Calculated properties

| Formula | System | Method | Remark | Electron affinity (from the bulk band edge, mean of both faces) [eV] |
|---|---|---|---|---|
| free-standing Hf0.5Zr0.5O2 slab (parent phase: monoclinic P21/c, orientation: (-101), cation layers: 8) | cations ordered in alternating Hf and Zr planes, 5 H2O per surface, in-plane cell area 35 Å² | one-shot HSE06 on r2SCAN+rVV10 orbitals and geometries | not checked against measurements; some molecules are loosely bound and turn easily; sensitive to the arrangement of H; the k-mesh can miss a band edge | 1.28 |